Computed values

gaseous RhO(OH) (name: hydroxooxorhodium) was studied in binary-encounter-Bethe (BEB) theory on G0W0 levels//ωB97X-D3(BJ) (remark: not checked against measurements), where its electron-impact TICS at 10 eV equals 0.0281 Å², its electron-impact TICS at 12 eV equals 0.418 Å², its electron-impact TICS at 15 eV equals 1.47 Å², its electron-impact TICS at 20 eV equals 3.45 Å², its electron-impact TICS at 30 eV equals 6.15 Å² and its electron-impact TICS at 50 eV equals 8.57 Å².